r²SCAN predicts that Mo$_2$GaLiO$_8$ (space group P$\bar{1}$, #2) (-1.2% (010) biaxial strain) (remark: doubtful: two programs disagree under PBEsol) has a hole mass (harmonic mean over directions) of 5.479 m_e. r²SCAN gives ordered Si$_{0.5}$Ge$_{0.5}$ (space group P2$_1$/m, #11) (+2% (001) biaxial strain) a hole mass (harmonic mean over directions) of 0.149 m_e, an energy relative to the unstrained cell of 10.26 meV/atom and a mean in-plane stress, positive in tension of 3.738 GPa. GGA-PBEsol gives Pb$_6$SSe$_3$Te$_2$ (space group Pm, #6) (uniaxial [001] strain of +1.5%) (remark: doubtful: the gap is so narrow that the bands may be inverted) a hole mass (harmonic mean over directions) of 0.106 m_e. DFT-LDA gives ordered In$_{0.8}$Ga$_{0.2}$P (space group Cm, #8) (+1.5% (010) biaxial strain) a hole mass (harmonic mean over directions) of 0.113 m_e, an energy relative to the unstrained cell of 4.708 meV/atom and a mean in-plane stress, positive in tension of 2.140 GPa. r2SCAN+D3(BJ) predicts that Ga$_6$In$_2$Se$_5$S$_3$ (space group P3m1, #156) (uniaxial [11$\bar{2}$0] strain of +1.6%) has a hole mass (harmonic mean over directions) of 0.310 m_e. GGA-PBEsol predicts that ZnCdMg$_2$O$_4$ (space group Pm, #6) (shear strain of +3.38% between the [001] and [010] directions) (remark: doubtful) has a hole mass (harmonic mean over directions) of 0.731 m_e. DFT-LDA predicts that Zn$_3$Be$_2$SeTe$_4$ (space group Imm2, #44) has a hole mass (harmonic mean over directions) of 0.252 m_e. r²SCAN gives petedunnite (CaZnSi2O6) (space group C2/c) (+0.75% shear strain between [100] and [010]) a hole mass (harmonic mean over directions) of 2.412 m_e, an energy relative to the unstrained cell of 0.113 meV/atom and a shear stress of 0.427 GPa. GGA-PBEsol gives Li4TiO4 (space group Cmcm) (+4.5% shear strain between [001] and [010]) (remark: doubtful) a hole mass (harmonic mean over directions) of 2.304 m_e. GGA-PBE predicts that PbFe2HfO6 (space group R3) has a hole mass (harmonic mean over directions) of 1.767 m_e and a largest spin moment on one atom of 3.923 μB. r²SCAN predicts that 3C-GaP (lattice parameters set to AlP values) has a hole mass (harmonic mean over directions) of 0.223 m_e. In the lab, unstrained GaP (sphalerite, F-43m) shows a hole mass of 0.67 m_e. r²SCAN predicts that Ti$_2$ZrPb$_3$O$_9$ (space group Pm, #6) (ε = -1.5% along [010], all other strain components zero) (remark: doubtful) has a hole mass (harmonic mean over directions) of 0.551 m_e. MS2 predicts that Al$_7$GaAs$_4$Sb$_4$ (space group Cm, #8) (+3% (100) biaxial strain) has a hole mass (harmonic mean over directions) of 0.232 m_e. vdW-DF gives ZnB2I8 (space group P-3m1) a hole mass (harmonic mean over directions) of 1.235 m_e. r²SCAN gives WSSe (space group P$\bar{6}$m2, #187) a hole mass (harmonic mean over directions) of 0.678 m_e. GGA-PBEsol gives Zn3InGaO6 (space group R3m) (+3.6% biaxial strain in the (0001) plane) (remark: doubtful: the differences between the cells may be largely numerical noise or rounding) a hole mass (harmonic mean over directions) of 0.960 m_e. r²SCAN predicts that ordered In0.5Ga0.25Al0.25As0.75P0.25 (space group Cm) has a hole mass (harmonic mean over directions) of 0.159 m_e. r²SCAN gives orthorhombic Cd3SSeTe (space group #44) (fixed Hg3SSeTe cell) a hole mass (harmonic mean over directions) of 0.242 m_e. GGA-PBEsol predicts that InScLa$_2$O$_6$ (space group P2$_1$/c, #14) (-1.2% (001) biaxial strain) has a hole mass (harmonic mean over directions) of 1.122 m_e, an energy relative to the unstrained cell of 3.351 meV/atom and a mean in-plane stress, positive in tension of -3.341 GPa. rev-vdW-DF2 predicts that Sc$_4$ZnMgO$_8$ (space group F$\bar{4}$3m, #216) (uniaxial [001] strain of +1.2%) has a hole mass (harmonic mean over directions) of 1.070 m_e. mBJ predicts that TaAlSr$_2$O$_6$ (space group P4/mmm, #123) (+1.5% (110) biaxial strain) (remark: doubtful) has a hole mass (harmonic mean over directions) of 1.496 m_e. GGA-PBEsol gives SnZn$_2$SiO$_6$ (space group R3, #146) a hole mass (harmonic mean over directions) of 2.209 m_e. GGA-PBEsol predicts that TeTiO4 (space group Cmmm) has a hole mass (harmonic mean over directions) of 1.583 m_e. r²SCAN gives Ti$_2$SrBaO$_6$ (space group Fm$\bar{3}$m, #225) (uniaxial [110] strain of +0.5%) (remark: doubtful) a hole mass (harmonic mean over directions) of 1.171 m_e. DFT-LDA gives Mo2SSe2Te (space group Pm) a hole mass (harmonic mean over directions) of 1.131 m_e. GGA-PBE gives ordered AlP$_{0.875}$As$_{0.125}$ (space group Pmm2, #25) (ε = +2% along [010], all other strain components zero) a hole mass (harmonic mean over directions) of 0.333 m_e, an energy relative to the unstrained cell of 3.811 meV/atom and a uniaxial stress, positive in tension of 2.897 GPa. GLLB-SC gives ordered W$_{0.5}$Mo$_{0.5}$Te$_2$ (space group P$\bar{6}$m2, #187) (remark: doubtful) a hole mass (harmonic mean over directions) of 0.498 m_e. GGA-PBE predicts that chalcopyrite AlLiTe$_2$ has a hole mass (harmonic mean over directions) of 0.417 m_e. LAK gives Bi$_2$Li$_2$Se$_3$S (space group Imm2, #44) a hole mass (harmonic mean over directions) of 0.129 m_e. DFT-LDA gives ScInAl2As4 (space group P3m1) (+1.5% biaxial strain in the (0001) plane, other dimensions held) a hole mass (harmonic mean over directions) of 0.296 m_e, an energy relative to the unstrained cell of 4.893 meV/atom and a mean in-plane stress, positive in tension of 2.099 GPa. GLLB-SC predicts that an ultrathin sheet of Sn$_2$Ge$_2$Se$_5$S$_3$ (strained -2.4% along both in-plane axes) has a hole mass (harmonic mean over directions) of 0.368 m_e. r²SCAN predicts that α-Ge$_3$N$_4$ (-1% (10$\bar{1}$0) biaxial strain) (remark: doubtful) has a hole mass (harmonic mean over directions) of 1.341 m_e.